Calculated properties

Compound; Space group; System; Functional; Effective mass of electrons [m0]
monoclinic AlB2N2P; Cm; -; GGA-PBEsol; 0.64
trigonal ordered Ga0.5Al0.5P; P3m1; -1.5% uniaxial strain along [11-20]; optB88-vdW; 0.37